Calculations on a C atom (in CH4GaO; bonded to 3 H and Ga) of the adsorbed product of the step O-GaMe2* + H2O → O-GaMe(OH)* + CH4 (earlier: GaMe3 binds at O-H and loses Me as CH4) on α-cristobalite SiO₂(101) surface with 4.9 single silanol groups per nm² (adsorbed at a surface density of 0.61 × 10¹⁴ per cm²) with r2SCAN on r2SCAN+rVV10 geometries (remark: the product may have lower forms) yield a Bader charge of C (ground state) of -0.42 e, a Bader charge of C (with the core hole, counting its charge) of -1.22 e and an adsorbate's gain of Bader electrons with the core hole (which overstates the charge transfer) of 0.14.
With r2SCAN-D4//ωB97X-D3(BJ), we obtain for gaseous Ta(NtBu)(NH2) (name: amido(tert-butylimido)tantalum) (remark: not checked against measurements) a vertical ionization energy of 6.20 eV, an adiabatic ionization energy of 6.11 eV, a vertical electron affinity of 0.52 eV, an adiabatic electron affinity of 0.72 eV and an anion vertical detachment energy of 1.13 eV.
Calculations on a single cobalt adatom on the hydrogen-terminated (110) surface of silicon (one hydrogen atom per top-layer atom) (surface reactions not excluded) with r2SCAN+rVV10 (remark: this method missed its lab check; it reacts with the surface, and a lower structure may well be missing) yield a binding energy against the free atom (positive if bound) of 2.95 eV.
With r2SCAN+rVV10, we obtain for Sc/Ta co-substituted anatase TiO₂ with 1 Sc and 1 Ta on the Ti sublattice per 8 f.u. (minimum-energy configuration among those examined, no residual stress, sp. gr. P4̄2m) (remark: not checked against measurements) a mean bond length of Ti of 1.953 Å, a shortest bond of Ti of 1.910 Å, an effective coordination number of Ti of 6, a largest displacement of Ti from its ideal site of 0.09 Å, a mean bond length of Sc of 2.052 Å and a shortest bond of Sc of 2.021 Å.
Calculations on gaseous Hf(cyclo[NSiH2NHSiH2])(CH3O)(MeCp)(CH3) with ωB97X-D3(BJ) yield a dipole moment of 1.57 D.
With r2SCAN, we obtain for an O atom (bonded to 2 In and 2 Zn; 3.11 Å from the defect) at an O vacancy (charge 0; the missing O was bonded to 3 In and 1 Zn; nearest metals In at 1.7 Å, In at 2.1 Å, Zn at 2.4 Å, In at 2.7 Å and Zn at 3.1 Å) in a-In–Ga–Zn–O with cation ratio In:Ga:Zn = 4:2:3 (remark: such values missed their lab check; a learned potential made the glass; it may ionize in a larger cell) a quadrupole coupling C_Q of ¹⁷O of 2.34 MHz and a field-gradient asymmetry η of 0.09.
With harmonic transition-state theory on r2SCAN+rVV10//rev-vdW-DF2, we obtain for MoOCl₄* → MoOCl₃* + Cl* on Mo(110) precovered with 5.3 Cl/nm² (lateral cell area: 1.12 nm²) (remark: the same calculation in rev-vdW-DF2 missed its lab check on clean surfaces' barriers; the layer rearranges into a higher form than its reference, and a lower one may exist) a log10 of the reaction probability per collision from the gas (300 °C, if the layer doesn't block it) of 0.0.
With ωB97M-V//ωB97X-D3(BJ), we obtain for the gas-phase dissociative ionization e⁻ + SiH2(NHtBu)2 → SiH(NHtBu)2⁺ + H + 2 e⁻ (remark: not checked against measurements) a thermochemical threshold energy at 0 K of 9.12 eV.
Calculations on the gas-phase ion-pair formation e⁻ + PhCHO → Ph⁻ + HCO⁺ + e⁻ (parent molecule: benzaldehyde) with CCSD(T)//ωB97X-D3(BJ) (remark: not checked against measurements) yield a thermochemical threshold energy at 0 K of 11.22 eV.
Calculations on layered hexagonal Al₀.₇₅Sc₀.₂₅N doped with 8.33 cat% La, held flat (lattice-matched in plane to wurtzite (0001), biaxially strained by -2%, one SQS supercell (Al₃₂Sc₁₂La₄N₄₈)) with HSE06 on r2SCAN+rVV10 geometries (remark: not checked against measurements) yield a highest filled level relative to the wurtzite film's (aligned at the anions) of 0.68 eV and a lowest empty level relative to the wurtzite film's (aligned at the anions) of -0.45 eV.
Calculations on an In atom (with a share of the trapped electrons; neighbours O at 2.10, 2.21, 2.26 and 2.60 Å; nearest metal In at 2.86 Å; 4.55 Å from the defect) at interstitial H (charge -1; as a hydroxyl; nearest metals Zn at 2.4 Å, Zn at 2.5 Å, In at 2.6 Å, In at 2.6 Å and In at 3.1 Å) in a-In–Ga–Zn–O with cation ratio In:Ga:Zn = 5:1:6 with r2SCAN ΔSCF (remark: not checked against measurements; a learned potential made the glass; it may ionize in a larger cell; metals trap two of the electrons, and in HSE06 such forms are almost never as stable as charge +1; includes a lasting rearrangement of the glass; without the cell's charged background, about 0.2 eV higher per unit of positive charge) yield a core-level In 3d binding-energy shift (relative to its element's mean in the defect-free film) of -0.19 eV.
Calculations on the reaction C5H7O2* + H2O → Hacac + OH* at a full inhibitor layer of acetylacetone (enol) (bound by Hacac → C5H7O2* + ½ H2; 3.4 per nm²) on clean (100) surface of TiN (10 Pa gas pressure, 1.78 nm² cell) with transition-state theory on optB88-vdW//r2SCAN+rVV10 (remark: r2SCAN+rVV10 missed its lab check on layers' densities and losses) yield a Arrhenius activation energy of desorption of the gaseous product (250 °C) of 1.07 eV and a log10 of the rate constant of desorption of the gaseous product in s⁻¹ (250 °C) of 9.2.
Calculations on the band of the symmetric Mo-O stretch of O bonded to Mo (one mode per cell) at the reacting site after the step O-H* + MoO2Cl2 → O-MoO2Cl* + HCl on Ge(100)-(2×1), with one OH and one H on each dimer, and every OH on the same side of the row (1.3 nm² cell) with r2SCAN+rVV10 (remark: the product may have lower forms) yield a harmonic wavenumber of 998 cm-1 and a harmonic wavenumber with D in place of H of 998 cm-1.
With transition-state theory on r2SCAN+rVV10, we obtain for the reaction Ru(EtCp)2 → C14H17Ru* + H* (by C-H scission; Ru(EtCp)2 = bis(ethylcyclopentadienyl)ruthenium) at a full inhibitor layer of 3-hexyne (bound by hexyne → C6H9* + ½ H2; 3.4 per nm²) on bare W(110) surface (10 Pa gas pressure, 1.48 nm² cell) (remark: not checked against measurements; an unconfirmed saddle; assumes that the H is carried off; with estimated vibrations) a log10 of the net rate per site in s⁻¹, ignoring competing reactions (150 °C) of -13.0, a log10 of the net rate per site in s⁻¹, ignoring competing reactions (250 °C) of -10.9 and a log10 of the net rate per site in s⁻¹, ignoring competing reactions (350 °C) of -9.4.
With HSE06 on r2SCAN geometries, we obtain for an O atom (bonded to 2 Ga and 1 Zn; 2.93 Å from the defect) at an O vacancy holding one H (charge +1; as H on metal; the missing O was bonded to 2 Ga and 1 Zn; nearest metals Ga at 1.8 Å, Ga at 1.9 Å, Zn at 2.6 Å, Zn at 3.0 Å and Zn at 3.2 Å) in amorphous InGaZnO4 of low density (5.24 g/cm³) (remark: such values missed their lab check; a learned potential made the glass) a quadrupole coupling C_Q of ¹⁷O of 5.24 MHz.
With r2SCAN, we obtain for wurtzite-structure AlN with 33.3% of its cation sites occupied by La ((0001) film, εxx = εyy = +1%, single SQS cell (Al₃₂La₁₆N₄₈), single ferroelectric domain) (remark: not checked against measurements) a piezoelectric constant e33 of 1.19 C/m², a piezoelectric constant e31 of -0.75 C/m², a piezoelectric constant e15 of -0.70 C/m² and a piezoelectric constant e31,f of a clamped film of -1.26 C/m².